Relaxed structures from a DFT study of Mn on In's site at the intrinsic stacking fault on (111) in InAs (F-43m)

They can include metastable forms, forms that only their symmetry keeps from distorting, and reference structures, such as a clean host or a free molecule. Many lattices were held, and may come from another functional. Learned potentials proposed many of the starting structures, and made any amorphous part.

A periodic cell with the fault and a point defect at one site (96 As, 95 In and 1 Mn atoms, charge -1, net moment 5 μB), relaxed in r2SCAN:
192
Lattice="13.0058 -7.5089 0 0 15.0178 0 0 0 28.3332" pbc="T T T"
As 6.503 -3.754 2.636
As 10.841 -3.756 2.636
As 0.001 0 2.633
As 4.335 0 2.633
As 8.67 0 2.636
As 2.168 3.754 2.633
As 6.501 3.753 2.635
As 10.839 3.755 2.636
As 0.001 7.508 2.636
As 4.335 7.508 2.636
As 8.671 7.509 2.636
As 2.168 11.266 2.636
In 8.672 -5.005 3.517
In 10.839 -1.253 3.517
In 2.169 -1.247 3.52
In 6.5 -1.249 3.517
In 0.005 2.501 3.52
In 4.332 2.501 3.52
In 8.67 2.504 3.517
In 2.168 6.254 3.517
In 6.504 6.256 3.517
In 10.842 6.259 3.517
In 0.002 10.013 3.517
In 4.335 10.013 3.517
As 8.672 -5.005 6.179
As 2.169 -1.251 6.181
As 6.504 -1.251 6.179
As 10.839 -1.251 6.179
As 0.001 2.504 6.181
As 4.337 2.504 6.18
As 8.672 2.503 6.179
As 2.169 6.258 6.179
As 6.504 6.258 6.178
As 10.839 6.258 6.178
As 0.001 10.012 6.179
As 4.336 10.012 6.179
In 10.839 -6.257 7.064
In 4.337 -2.502 7.064
In 8.672 -2.502 7.064
In 2.169 1.252 7.065
In 6.504 1.252 7.064
In 10.839 1.252 7.064
In 0.001 5.007 7.064
In 4.336 5.007 7.064
In 8.672 5.007 7.064
In 2.169 8.761 7.064
In 6.504 8.761 7.064
In 0.001 12.515 7.064
As 10.839 -6.257 9.721
As 4.337 -2.503 9.722
As 8.672 -2.503 9.721
As 2.169 1.252 9.722
As 6.504 1.252 9.721
As 10.839 1.252 9.721
As 0.001 5.007 9.722
As 4.337 5.007 9.722
As 8.672 5.006 9.721
As 2.169 8.761 9.721
As 6.504 8.761 9.721
As 0.001 12.515 9.721
In 6.504 -3.754 10.614
In 10.84 -3.754 10.614
In 0.001 0.001 10.614
In 4.337 0.001 10.614
In 8.672 0.001 10.614
In 2.169 3.755 10.614
In 6.504 3.755 10.615
In 10.84 3.755 10.614
In 0.001 7.51 10.614
In 4.337 7.51 10.614
In 8.672 7.51 10.614
In 2.169 11.264 10.614
As 6.503 -3.754 13.277
As 10.839 -3.755 13.276
As 0.001 0 13.276
As 4.335 0 13.276
As 8.671 0 13.276
As 2.168 3.754 13.276
As 6.503 3.754 13.277
As 10.839 3.755 13.276
As 0.001 7.509 13.277
As 4.336 7.509 13.276
As 8.671 7.509 13.276
As 2.168 11.264 13.276
In 10.839 -6.258 14.171
In 4.335 -2.502 14.171
In 8.671 -2.503 14.171
In 2.168 1.251 14.172
In 6.502 1.251 14.171
In 10.838 1.251 14.17
In 0.001 5.005 14.171
In 4.335 5.005 14.171
In 8.671 5.006 14.17
In 2.168 8.76 14.171
In 6.503 8.76 14.17
In 0 12.515 14.171
As 10.841 -6.258 16.831
As 4.335 -2.5 16.83
As 8.672 -2.503 16.83
As 2.168 1.251 16.831
As 6.5 1.25 16.83
As 10.838 1.251 16.83
As 0.002 5.004 16.83
As 4.333 5.004 16.83
As 8.671 5.006 16.83
As 2.168 8.761 16.83
As 6.503 8.76 16.83
As 0.001 12.517 16.831
In 6.502 -3.754 17.719
In 10.84 -3.755 17.721
In 0.003 0.001 17.732
In 4.333 0.001 17.731
In 8.669 0.001 17.719
In 2.168 3.751 17.731
In 6.502 3.754 17.721
In 10.84 3.755 17.719
In 0.001 7.507 17.719
In 4.336 7.507 17.719
In 8.673 7.51 17.719
In 2.168 11.265 17.722
As 6.499 -3.753 20.369
As 10.843 -3.758 20.37
As 0.01 0.005 20.378
As 4.324 0.006 20.377
As 8.666 0 20.369
As 2.167 3.741 20.377
As 6.497 3.751 20.37
As 10.841 3.756 20.369
As 0 7.504 20.369
As 4.334 7.504 20.369
As 8.674 7.509 20.369
As 2.167 11.269 20.371
In 8.67 -5.002 21.253
In 13.003 -5.005 21.305
In 10.834 -1.254 21.254
In 6.491 -1.246 21.259
In 4.338 2.504 21.305
In 8.671 2.507 21.253
In 2.167 6.243 21.259
In 6.507 6.255 21.253
In 10.849 6.263 21.259
In 0.004 10.009 21.254
In 4.331 10.008 21.254
In 2.167 13.763 21.306
As 8.675 -5.007 23.906
As 10.841 -1.255 23.906
As 6.489 -1.244 23.91
As 2.167 -1.144 23.941
As 0.092 2.449 23.94
As 4.244 2.45 23.94
As 8.666 2.502 23.906
As 2.167 6.242 23.91
As 6.5 6.254 23.906
As 10.851 6.264 23.91
As 0.001 10.016 23.906
As 4.334 10.016 23.906
In 10.88 -6.229 24.761
In 13.002 -2.555 24.761
In 8.661 -2.497 24.774
Mn 2.169 1.253 24.784
In 6.462 1.28 24.761
In 10.838 1.251 24.78
In 4.34 4.955 24.761
In 8.681 5.012 24.775
In 2.168 8.748 24.774
In 6.503 8.76 24.78
In 0.047 12.536 24.761
In 4.288 12.537 24.761
As 2.168 1.251 27.326
As 10.85 -6.262 27.428
As 4.332 -2.491 27.427
As 8.672 -2.504 27.435
As 6.491 1.246 27.427
As 10.838 1.251 27.438
As 0.009 4.996 27.427
As 4.325 4.997 27.427
As 8.669 5.004 27.435
As 2.167 8.761 27.435
As 6.503 8.76 27.438
As 0.002 12.527 27.428
In 10.846 -3.76 28.305
In 6.494 -3.747 28.306
In 0.045 0.026 28.299
In 4.29 0.026 28.3
In 8.661 0.004 28.307
In 2.168 3.702 28.3
In 6.495 3.749 28.304
In 10.847 3.761 28.307
In 0.002 7.496 28.306
In 4.334 7.498 28.307
In 8.681 7.512 28.307
In 2.168 11.272 28.305

A periodic cell with the fault and a point defect at one site (96 As, 95 In and 1 Mn atoms, charge -1, net moment 5 μB), relaxed in r2SCAN:
192
Lattice="13.0058 -7.5089 0 0 15.0178 0 0 0 28.3332" pbc="T T T"
As 6.504 -3.755 2.648
As 10.839 -3.756 2.648
As 0 -0.001 2.649
As 4.335 -0.001 2.648
As 8.671 -0.001 2.648
As 2.168 3.754 2.648
As 6.503 3.754 2.649
As 10.838 3.754 2.648
As 0 7.509 2.648
As 4.336 7.509 2.648
As 8.671 7.508 2.648
As 2.168 11.263 2.648
In 8.672 -5.007 3.538
In 2.168 -1.252 3.54
In 6.503 -1.252 3.538
In 10.839 -1.253 3.538
In 0.001 2.502 3.54
In 4.335 2.502 3.54
In 8.671 2.502 3.538
In 2.168 6.257 3.538
In 6.503 6.257 3.538
In 10.839 6.257 3.538
In 0.001 10.012 3.538
In 4.336 10.012 3.538
As 8.673 -5.008 6.191
As 6.503 -1.252 6.191
As 10.841 -1.254 6.191
As 2.168 -1.249 6.191
As 0.004 2.5 6.191
As 4.333 2.5 6.191
As 8.669 2.501 6.191
As 2.168 6.256 6.191
As 6.501 6.255 6.191
As 10.84 6.257 6.191
As 0.001 10.012 6.191
As 4.336 10.013 6.191
In 10.842 -6.258 7.084
In 4.334 -2.501 7.085
In 8.672 -2.503 7.08
In 2.169 1.25 7.1
In 6.5 1.251 7.085
In 10.839 1.251 7.079
In 0.002 5.001 7.085
In 4.334 5.002 7.085
In 8.672 5.005 7.08
In 2.169 8.76 7.08
In 6.504 8.759 7.079
In 0.003 12.516 7.084
As 10.846 -6.261 9.733
As 4.334 -2.495 9.734
As 8.672 -2.504 9.73
As 2.168 1.25 9.741
As 6.495 1.247 9.734
As 10.839 1.25 9.729
As 0.007 4.999 9.733
As 4.329 4.999 9.734
As 8.67 5.004 9.73
As 2.168 8.761 9.73
As 6.503 8.759 9.729
As 0.002 12.522 9.733
In 6.5 -3.753 10.62
In 10.841 -3.756 10.627
In 8.668 0.001 10.62
In 6.501 3.752 10.627
In 10.843 3.756 10.62
In 0.001 7.504 10.62
In 4.336 7.504 10.62
In 8.675 7.51 10.62
In 2.169 11.265 10.627
In 0.002 0 10.668
In 4.333 0.001 10.673
In 2.168 3.75 10.67
As 6.499 -3.753 13.279
As 10.851 -3.763 13.284
As 8.666 0 13.279
As 0.088 0.05 13.309
As 4.241 0.053 13.313
As 2.168 3.651 13.311
As 6.49 3.746 13.284
As 10.841 3.755 13.279
As 0 7.504 13.279
As 4.334 7.505 13.279
As 8.673 7.509 13.279
As 2.167 11.277 13.284
In 4.339 -2.452 14.138
In 6.459 1.22 14.138
In 0.045 4.984 14.138
In 4.289 4.984 14.138
In 13 5.055 14.138
In 10.879 8.729 14.138
In 8.679 -2.509 14.151
Mn 2.16 1.254 14.166
In 10.837 1.25 14.158
In 8.661 5 14.15
In 2.167 8.77 14.151
In 6.502 8.759 14.158
As 2.166 1.251 16.716
As 10.85 -6.264 16.812
As 4.337 -2.488 16.812
As 8.672 -2.504 16.818
As 6.491 1.245 16.812
As 10.838 1.252 16.823
As 0.013 5 16.812
As 4.323 5 16.812
As 8.67 5.006 16.818
As 2.168 8.763 16.818
As 6.502 8.761 16.823
As 0 12.53 16.812
In 10.848 -3.758 17.681
In 6.496 -3.747 17.692
In 0.044 0.026 17.689
In 4.291 0.027 17.687
In 8.66 0.004 17.691
In 2.168 3.704 17.688
In 6.496 3.751 17.681
In 10.847 3.762 17.691
In 0.002 7.5 17.692
In 4.333 7.499 17.691
In 8.681 7.514 17.691
In 2.169 11.275 17.681
As 10.841 -3.756 20.346
As 6.499 3.753 20.347
As 2.167 11.269 20.346
As 6.503 -3.753 20.353
As 0 0.001 20.354
As 4.334 0.001 20.352
As 8.67 0 20.353
As 2.168 3.755 20.353
As 10.837 3.756 20.353
As 0.001 7.51 20.353
As 4.334 7.51 20.353
As 8.67 7.509 20.352
In 8.674 -5.004 21.232
In 10.839 -1.254 21.231
In 2.168 -1.247 21.237
In 6.5 -1.248 21.234
In 0.003 2.503 21.237
In 4.332 2.502 21.237
In 8.668 2.505 21.232
In 2.168 6.255 21.234
In 6.502 6.256 21.232
In 10.84 6.26 21.234
In 0.002 10.016 21.232
In 4.333 10.015 21.232
As 8.671 -5.005 23.893
As 2.167 -1.251 23.897
As 6.503 -1.251 23.895
As 10.838 -1.251 23.893
As -0.001 2.504 23.898
As 4.336 2.504 23.897
As 8.67 2.504 23.893
As 2.167 6.259 23.895
As 6.502 6.258 23.893
As 10.837 6.258 23.895
As 0 10.013 23.893
As 4.335 10.013 23.893
In 10.838 -6.257 24.781
In 4.335 -2.502 24.781
In 8.671 -2.502 24.78
In 2.168 1.253 24.781
In 6.503 1.252 24.781
In 10.838 1.253 24.778
In 0 5.007 24.781
In 4.335 5.007 24.781
In 8.67 5.007 24.78
In 2.168 8.762 24.78
In 6.503 8.761 24.778
In -0.001 12.516 24.781
As 10.838 -6.258 27.439
As 4.335 -2.503 27.439
As 8.671 -2.503 27.438
As 2.167 1.252 27.439
As 6.503 1.252 27.439
As 10.838 1.252 27.437
As 0 5.007 27.439
As 4.335 5.007 27.439
As 8.67 5.006 27.438
As 2.168 8.761 27.438
As 6.503 8.761 27.437
As 0 12.515 27.439
In 6.503 -3.754 28.326
In 10.838 -3.754 28.326
In 0 0 28.327
In 4.336 0 28.326
In 8.671 0 28.326
In 2.168 3.755 28.326
In 6.503 3.755 28.327
In 10.838 3.754 28.326
In 0 7.51 28.326
In 4.336 7.51 28.326
In 8.67 7.509 28.326
In 2.168 11.264 28.326

A periodic cell with the fault and a point defect at one site (96 As, 95 In and 1 Mn atoms, charge -1, net moment 5 μB), relaxed in r2SCAN:
192
Lattice="13.0058 -7.5089 0 0 15.0178 0 0 0 28.3332" pbc="T T T"
In 6.504 -3.755 0.001
In 10.84 -3.755 0
In 0.001 0 0.002
In 4.336 0 0
In 8.672 0 -0.002
In 2.169 3.754 0
In 6.504 3.754 0
In 10.84 3.755 0
In 0.001 7.509 0.001
In 4.336 7.509 -0.002
In 8.672 7.509 0
In 2.169 11.264 0
As 6.504 -3.756 2.653
As 10.841 -3.758 2.652
As 0 -0.001 2.653
As 4.333 -0.002 2.652
As 8.671 -0.001 2.651
As 2.166 3.751 2.652
As 6.503 3.753 2.653
As 10.84 3.756 2.652
As 0 7.508 2.653
As 4.336 7.508 2.651
As 8.674 7.507 2.652
As 2.167 11.265 2.652
In 8.673 -5.008 3.544
In 6.502 -1.251 3.542
In 10.839 -1.255 3.542
In 4.335 2.501 3.544
In 8.673 2.503 3.542
In 2.169 6.255 3.542
In 6.505 6.258 3.542
In 0.001 10.013 3.544
In 4.334 10.012 3.542
In 2.166 -1.251 3.553
In 0.001 2.5 3.554
In 10.841 6.258 3.553
As 8.676 -5.01 6.194
As 6.499 -1.252 6.193
As 10.839 -1.257 6.193
As 2.157 -1.246 6.2
As 0.001 2.489 6.201
As 4.33 2.499 6.193
As 8.674 2.505 6.192
As 2.166 6.252 6.192
As 6.507 6.257 6.192
As 10.849 6.262 6.2
As 0 10.017 6.194
As 4.333 10.013 6.193
In 10.836 -6.257 7.128
In 4.323 -2.497 7.082
In 8.667 -2.506 7.077
In 10.842 1.248 7.077
In 2.172 1.252 7.129
In 6.504 1.254 7.076
In 0 4.991 7.082
In 4.339 5.003 7.077
In 8.683 5.011 7.082
In 2.164 8.757 7.077
In 6.503 8.763 7.077
In 0 12.51 7.129
As 4.323 -2.497 9.732
As 8.675 -2.507 9.728
As 6.499 1.248 9.728
As 10.838 1.255 9.728
As 0 4.991 9.732
As 4.331 5.002 9.728
As 8.683 5.012 9.732
As 2.167 8.764 9.728
As 6.508 8.757 9.728
As 10.932 -6.312 9.762
As 2.075 1.196 9.762
As 0 12.622 9.762
In 6.495 -3.751 10.6
In 10.835 -3.807 10.588
Mn -0.001 -0.001 10.621
In 4.293 0.028 10.588
In 8.671 -0.001 10.607
In 2.171 3.702 10.588
In 6.511 3.758 10.6
In 10.885 3.777 10.587
In 0 7.499 10.6
In 4.336 7.508 10.607
In 8.714 7.536 10.588
In 2.122 11.285 10.588
As 0 0 13.168
As 6.501 -3.754 13.268
As 10.837 -3.769 13.262
As 4.323 0.008 13.262
As 8.67 0 13.273
As 2.168 3.74 13.262
As 6.503 3.755 13.267
As 10.85 3.761 13.261
As -0.001 7.507 13.268
As 4.335 7.509 13.273
As 8.682 7.516 13.261
As 2.154 11.27 13.262
In 10.881 -6.283 14.144
In 4.326 -2.498 14.136
In 8.677 -2.51 14.146
In 2.123 1.226 14.144
In 6.492 1.248 14.146
In 10.839 1.262 14.146
In -0.001 4.996 14.135
In 4.326 4.999 14.146
In 8.678 5.01 14.135
In 2.165 8.77 14.146
In 6.512 8.757 14.146
In -0.001 12.565 14.144
As 10.84 -6.258 16.817
As 4.335 -2.502 16.809
As 8.672 -2.503 16.816
As 2.166 1.251 16.817
As 6.502 1.252 16.816
As 10.838 1.254 16.815
As 0 5.006 16.809
As 4.334 5.006 16.815
As 8.671 5.007 16.809
As 2.167 8.763 16.816
As 6.504 8.761 16.816
As 0 12.518 16.817
In 6.502 -3.752 17.694
In 10.841 -3.756 17.695
In 0 0.001 17.702
In 4.332 0 17.695
In 8.671 0.001 17.695
In 2.166 3.753 17.695
In 6.505 3.756 17.694
In 10.839 3.759 17.695
In 0 7.508 17.694
In 4.336 7.51 17.695
In 8.674 7.509 17.696
In 2.167 11.267 17.696
As 6.503 -3.753 20.355
As 10.839 -3.753 20.356
As 0 0.001 20.362
As 4.336 0 20.356
As 8.671 0.001 20.355
As 2.167 3.756 20.356
As 6.503 3.756 20.355
As 10.838 3.756 20.356
As 0 7.51 20.355
As 4.336 7.51 20.355
As 8.671 7.509 20.356
As 2.169 11.265 20.356
In 8.672 -5.005 21.239
In 2.169 -1.25 21.243
In 6.504 -1.25 21.241
In 10.839 -1.25 21.241
In 0.001 2.505 21.243
In 4.335 2.504 21.24
In 8.671 2.504 21.241
In 2.168 6.259 21.241
In 6.503 6.259 21.241
In 10.839 6.258 21.243
In 0.001 10.014 21.239
In 4.336 10.013 21.241
As 8.671 -5.005 23.898
As 2.169 -1.251 23.901
As 6.504 -1.251 23.899
As 10.839 -1.25 23.899
As 0.001 2.504 23.901
As 4.336 2.504 23.898
As 8.671 2.504 23.899
As 2.168 6.259 23.899
As 6.503 6.258 23.899
As 10.839 6.258 23.901
As 0.001 10.013 23.898
As 4.336 10.012 23.899
In 10.839 -6.257 24.787
In 4.337 -2.502 24.788
In 8.672 -2.503 24.787
In 2.169 1.253 24.787
In 6.503 1.252 24.787
In 10.839 1.253 24.787
In 0.001 5.007 24.788
In 4.336 5.007 24.787
In 8.671 5.007 24.788
In 2.168 8.762 24.787
In 6.504 8.761 24.787
In 0.001 12.515 24.787
As 10.839 -6.258 27.442
As 4.337 -2.504 27.443
As 8.672 -2.504 27.443
As 2.168 1.251 27.442
As 6.503 1.251 27.442
As 10.839 1.252 27.443
As 0.001 5.006 27.443
As 4.336 5.005 27.442
As 8.671 5.006 27.443
As 2.168 8.761 27.443
As 6.504 8.76 27.442
As 0.001 12.515 27.442

A periodic cell with the fault and a point defect at one site (96 As, 95 In and 1 Mn atoms, charge -1, net moment 5 μB), relaxed in r2SCAN:
192
Lattice="13.0058 -7.5089 0 0 15.0178 0 0 0 28.3332" pbc="T T T"
As 6.504 -3.755 2.645
As 10.839 -3.754 2.644
As 0.001 0 2.646
As 4.336 0 2.644
As 8.671 0 2.644
As 2.169 3.755 2.644
As 6.504 3.754 2.645
As 10.839 3.754 2.644
As 0.001 7.509 2.645
As 4.336 7.509 2.644
As 8.671 7.509 2.644
As 2.169 11.263 2.644
In 8.672 -5.006 3.532
In 2.169 -1.252 3.532
In 6.504 -1.251 3.532
In 10.839 -1.251 3.532
In 0.001 2.504 3.532
In 4.336 2.503 3.532
In 8.672 2.503 3.532
In 2.169 6.258 3.532
In 6.504 6.258 3.532
In 10.839 6.257 3.532
In 0.001 10.013 3.532
In 4.336 10.012 3.532
As 8.671 -5.006 6.187
As 2.168 -1.251 6.187
As 6.503 -1.252 6.188
As 10.839 -1.251 6.188
As 0 2.503 6.187
As 4.335 2.503 6.187
As 8.671 2.503 6.188
As 2.168 6.258 6.188
As 6.503 6.257 6.188
As 10.839 6.258 6.187
As 0 10.013 6.187
As 4.336 10.012 6.188
In 10.839 -6.257 7.078
In 4.335 -2.502 7.078
In 8.672 -2.503 7.077
In 2.168 1.251 7.079
In 6.503 1.251 7.077
In 10.839 1.252 7.077
In 0.001 5.005 7.078
In 4.335 5.006 7.077
In 8.672 5.007 7.078
In 2.168 8.761 7.077
In 6.504 8.76 7.077
In 0.001 12.515 7.078
As 10.842 -6.26 9.729
As 4.333 -2.502 9.729
As 8.672 -2.504 9.729
As 2.164 1.249 9.729
As 6.502 1.251 9.729
As 10.839 1.253 9.729
As 0 5.003 9.729
As 4.334 5.005 9.729
As 8.673 5.007 9.729
As 2.167 8.762 9.729
As 6.504 8.76 9.729
As 0 12.519 9.729
In 6.502 -3.754 10.623
In 10.839 -3.758 10.628
In 0 0 10.645
In 4.332 0.002 10.628
In 8.671 0 10.622
In 2.168 3.751 10.628
In 6.505 3.755 10.623
In 10.842 3.756 10.627
In 0 7.507 10.623
In 4.336 7.509 10.622
In 8.674 7.511 10.628
In 2.165 11.265 10.628
As 6.501 -3.754 13.281
As 10.84 -3.763 13.284
As 0 0 13.293
As 4.327 0.002 13.284
As 8.67 -0.001 13.28
As 2.166 3.745 13.284
As 6.504 3.755 13.28
As 10.844 3.76 13.284
As 0 7.507 13.281
As 4.335 7.509 13.28
As 8.678 7.511 13.284
As 2.161 11.268 13.284
In 10.839 -6.259 14.221
In 4.332 -2.502 14.178
In 8.674 -2.506 14.17
In 2.165 1.25 14.222
In 6.498 1.249 14.17
In 10.838 1.255 14.17
In -0.001 5.002 14.178
In 4.331 5.003 14.17
In 8.672 5.007 14.177
In 2.167 8.764 14.17
In 6.506 8.758 14.17
In -0.001 12.516 14.221
As 4.322 -2.495 16.835
As 8.673 -2.506 16.829
As 6.5 1.25 16.829
As 10.84 1.255 16.829
As 0 4.99 16.835
As 4.333 5.003 16.829
As 8.684 5.013 16.835
As 2.167 8.764 16.829
As 6.506 8.76 16.829
As 10.926 -6.309 16.862
As 2.077 1.198 16.864
As 0 12.618 16.863
In 10.833 -3.805 17.684
In 6.493 -3.748 17.697
In 4.295 0.031 17.684
In 8.671 0 17.702
In 2.174 3.703 17.684
In 6.513 3.76 17.697
In 10.885 3.774 17.684
In 0.001 7.497 17.697
In 4.336 7.509 17.702
In 8.711 7.539 17.684
Mn 13.002 7.509 17.706
In 2.121 11.284 17.684
As 0 0 20.249
As 10.848 -3.763 20.35
As 4.324 -0.005 20.35
As 2.158 3.746 20.35
As 10.84 3.766 20.35
As 8.682 7.504 20.35
As 2.166 11.275 20.35
As 6.504 -3.756 20.357
As 8.671 0 20.36
As 6.502 3.753 20.357
As 0 7.51 20.357
As 4.335 7.509 20.36
In 8.679 -5.011 21.227
In 10.84 -1.263 21.228
In 2.123 -1.226 21.221
In 6.493 -1.248 21.228
In 0.001 2.451 21.221
In 4.328 2.498 21.227
In 8.68 2.51 21.228
In 2.166 6.246 21.228
In 6.513 6.261 21.228
In 10.883 6.283 21.221
In 0 10.021 21.227
In 4.327 10.019 21.228
As 8.673 -5.008 23.891
As 2.168 -1.252 23.888
As 6.503 -1.252 23.891
As 10.839 -1.252 23.891
As 0.001 2.502 23.888
As 4.334 2.501 23.891
As 8.671 2.503 23.891
As 2.168 6.257 23.891
As 6.504 6.257 23.891
As 10.839 6.257 23.888
As 0 10.014 23.891
As 4.336 10.012 23.891
In 10.843 -6.26 24.774
In 4.333 -2.501 24.772
In 8.672 -2.504 24.773
In 2.164 1.249 24.775
In 6.502 1.252 24.773
In 10.84 1.252 24.773
In 0.001 5.002 24.772
In 4.336 5.004 24.773
In 8.675 5.008 24.772
In 2.167 8.761 24.773
In 6.505 8.761 24.773
In 0.001 12.519 24.775
As 10.839 -6.258 27.435
As 4.337 -2.503 27.434
As 8.671 -2.503 27.434
As 2.169 1.251 27.436
As 6.504 1.252 27.434
As 10.839 1.251 27.434
As 0.001 5.006 27.434
As 4.336 5.006 27.434
As 8.671 5.006 27.434
As 2.168 8.76 27.434
As 6.504 8.76 27.434
As 0.001 12.515 27.436
In 6.504 -3.754 28.32
In 10.84 -3.754 28.319
In 0.001 0 28.321
In 4.337 0 28.319
In 8.672 0 28.319
In 2.169 3.754 28.319
In 6.504 3.755 28.32
In 10.839 3.755 28.319
In 0.001 7.509 28.32
In 4.337 7.509 28.319
In 8.672 7.509 28.319
In 2.169 11.263 28.319

A periodic cell with the fault and a point defect at one site (96 As, 95 In and 1 Mn atoms, charge -1, net moment 5 μB), relaxed in r2SCAN:
192
Lattice="13.0058 -7.5089 0 0 15.0178 0 0 0 28.3332" pbc="T T T"
As -0.001 0.001 2.535
As 6.504 -3.755 2.641
As 10.848 -3.762 2.634
As 4.323 -0.004 2.634
As 8.671 0 2.643
As 2.158 3.747 2.634
As 6.502 3.754 2.641
As 10.841 3.767 2.633
As 0 7.51 2.641
As 4.335 7.509 2.643
As 8.682 7.505 2.634
As 2.165 11.276 2.634
In 8.678 -5.01 3.511
In 10.84 -1.262 3.513
In 2.123 -1.225 3.506
In 6.493 -1.247 3.513
In 0 2.453 3.507
In 4.328 2.499 3.511
In 8.68 2.51 3.512
In 2.166 6.247 3.513
In 6.513 6.262 3.513
In 10.883 6.283 3.506
In 0 10.021 3.511
In 4.327 10.019 3.512
As 8.672 -5.007 6.175
As 2.166 -1.251 6.172
As 6.502 -1.252 6.176
As 10.838 -1.252 6.176
As -0.001 2.502 6.173
As 4.333 2.501 6.175
As 8.67 2.503 6.175
As 2.166 6.257 6.175
As 6.503 6.257 6.176
As 10.838 6.257 6.172
As -0.001 10.014 6.175
As 4.335 10.012 6.175
In 10.841 -6.26 7.059
In 4.331 -2.501 7.056
In 8.671 -2.504 7.057
In 2.164 1.249 7.059
In 6.501 1.251 7.057
In 10.838 1.252 7.057
In 0 5.002 7.057
In 4.335 5.005 7.057
In 8.674 5.008 7.056
In 2.167 8.761 7.057
In 6.504 8.76 7.057
In 0 12.519 7.059
As 10.837 -6.257 9.719
As 4.334 -2.503 9.717
As 8.67 -2.503 9.717
As 2.167 1.251 9.719
As 6.502 1.251 9.717
As 10.838 1.251 9.717
As -0.001 5.006 9.717
As 4.335 5.005 9.717
As 8.67 5.006 9.717
As 2.167 8.76 9.717
As 6.502 8.76 9.717
As 0 12.514 9.719
In 6.502 -3.754 10.607
In 10.838 -3.754 10.608
In 0 0 10.608
In 4.335 0 10.608
In 8.671 0 10.607
In 2.167 3.755 10.608
In 6.503 3.754 10.607
In 10.838 3.754 10.607
In 0 7.509 10.607
In 4.335 7.508 10.607
In 8.67 7.509 10.608
In 2.168 11.263 10.608
As 6.502 -3.755 13.272
As 10.838 -3.754 13.273
As -0.001 0 13.273
As 4.335 0 13.273
As 8.67 0 13.272
As 2.167 3.755 13.272
As 6.503 3.754 13.273
As 10.838 3.754 13.272
As 0 7.509 13.273
As 4.335 7.509 13.272
As 8.67 7.509 13.273
As 2.167 11.263 13.273
In 10.837 -6.258 14.164
In 4.334 -2.503 14.165
In 8.67 -2.503 14.164
In 2.167 1.251 14.164
In 6.502 1.251 14.164
In 10.837 1.251 14.164
In -0.001 5.005 14.165
In 4.335 5.006 14.164
In 8.67 5.006 14.164
In 2.167 8.76 14.165
In 6.502 8.76 14.164
In -0.001 12.514 14.164
As 10.838 -6.257 16.827
As 4.335 -2.502 16.827
As 8.671 -2.503 16.827
As 2.167 1.252 16.826
As 6.502 1.252 16.827
As 10.838 1.253 16.827
As 0 5.006 16.827
As 4.334 5.006 16.826
As 8.671 5.007 16.826
As 2.168 8.762 16.827
As 6.503 8.761 16.827
As 0 12.516 16.826
In 6.503 -3.754 17.716
In 10.839 -3.754 17.717
In 0 0.001 17.717
In 4.335 0.001 17.717
In 8.671 0.001 17.716
In 2.167 3.755 17.717
In 6.503 3.755 17.715
In 10.839 3.756 17.717
In 0 7.51 17.716
In 4.335 7.51 17.716
In 8.671 7.51 17.717
In 2.168 11.265 17.717
As 6.503 -3.754 20.368
As 10.84 -3.756 20.368
As 0 0.001 20.368
As 4.332 0 20.368
As 8.67 0.001 20.367
As 2.165 3.753 20.368
As 6.502 3.755 20.367
As 10.838 3.758 20.368
As -0.001 7.511 20.368
As 4.335 7.509 20.368
As 8.673 7.509 20.368
As 2.167 11.267 20.368
In 8.672 -5.006 21.26
In 6.501 -1.25 21.257
In 10.838 -1.252 21.258
In 2.165 -1.249 21.269
In 0 2.501 21.269
In 4.334 2.503 21.259
In 8.672 2.505 21.257
In 2.167 6.257 21.257
In 6.504 6.259 21.257
In 10.84 6.259 21.269
In 0 10.015 21.261
In 4.334 10.013 21.258
As 8.676 -5.009 23.909
As 10.839 -1.255 23.909
As 2.157 -1.245 23.916
As 6.499 -1.25 23.908
As 0 2.491 23.916
As 4.331 2.501 23.908
As 8.674 2.506 23.908
As 2.167 6.254 23.909
As 6.507 6.259 23.908
As 10.849 6.264 23.916
As 0 10.02 23.91
As 4.332 10.015 23.909
In 10.836 -6.256 24.844
In 4.324 -2.496 24.798
In 8.667 -2.505 24.794
In 10.843 1.25 24.794
In 2.172 1.254 24.843
In 6.504 1.257 24.793
In 0 4.994 24.798
In 4.34 5.004 24.793
In 8.682 5.013 24.798
In 2.164 8.758 24.794
In 6.503 8.766 24.793
In 0 12.513 24.847
As 4.321 -2.494 27.45
As 8.674 -2.505 27.446
As 6.5 1.251 27.445
As 10.841 1.258 27.446
As 0.001 4.991 27.45
As 4.335 5.004 27.446
As 8.685 5.014 27.45
As 2.167 8.767 27.446
As 6.508 8.761 27.446
As 10.93 -6.309 27.479
As 2.081 1.202 27.478
As 0.001 12.631 27.482
In 10.834 -3.804 28.301
In 6.492 -3.747 28.313
Mn 0.004 0.016 28.328
In 4.296 0.031 28.301
In 8.673 0.001 28.318
In 2.175 3.706 28.301
In 6.515 3.761 28.314
In 10.888 3.779 28.3
In 0.001 7.497 28.313
In 4.336 7.511 28.318
In 8.713 7.539 28.301
In 2.119 11.288 28.3
